First-principles data

Crystal	Symmetry	Case	Functional	Remark	Result
tetragonal Ga3Co2	P4, #75	-	r²SCAN	-	atomic volume 14 Å³/atom
tetragonal Ga2Fe3	I4/mmm, #139	-	r²SCAN	-	density ρ 8.05 g cm⁻³; decomposition energy (negative if stable) 67 meV per atom; E_coh per atom 3.99 eV/atom; density of states at the Fermi energy 0.47 per eV per atom
monoclinic lutetium nickelate	-	-	r2SCAN+U	-	E(lowest non-altermagnetic order) − E(lowest altermagnetic order) -24.2 meV per magnetic atom
orthorhombic NbYF6	Cmmm, #65	-	r²SCAN	-	atomic volume 19 Å³/atom
tetragonal ordered MgFeSn0.5Ge0.5	P4mm, #99	-	GGA-PBEsol	-	net magnetization 0.0 μ_B/atom
tetragonal Fe2MnV4	I4/mmm, #139	-	r²SCAN	-	atomic volume 13 Å³/atom
Ruddlesden-Popper ZrBa2O4	-	-	r2SCANh	-	calculated Eg 4.5 eV
triclinic Ti2Rb4NH2OF15	P1, #1	-	GW (G₀W₀@r2SCAN)	-	calculated Eg 7.4 eV
tetragonal MnNbC	P4/nmm, #129	-	GGA-PBEsol	-	maximum magnetic moment on an individual atom 1.50 μB; volume magnetization μ0M 0.00 T; absolute spin polarisation at the Fermi level 0.00 %; energy by which FM order is favored over the best competing order -34 meV per magnetic atom
monoclinic VSb3S6	P21/m, #11	-	r2SCAN+rVV10	-	heat of formation -0.5 eV/atom
L12 Ni3Sn	Pm-3m	temperature: 300	Boltzmann equation in r2SCAN	without scattering by electrons; metallic, and in good metals electrons carry most of the heat; the lattice part leaves out scattering by electrons, so may be too high	average κL at 300 K (BTE, r2SCAN) 10.86 W/m·K; worst-direction phonon thermal conductivity kph at 300 K (Boltzmann transport, r2SCAN) 10.86 W/m·K; κL anisotropy (max/min) at 300 K from the r²SCAN phonon BTE 1.00
BaTa5Ni3	Pbcm	-	r²SCAN	-	density ρ 11.43 g cm⁻³; decomposition energy (negative if stable) 71 meV per atom; E_coh per atom 6.36 eV/atom; density of states at the Fermi energy 0.95 per eV per atom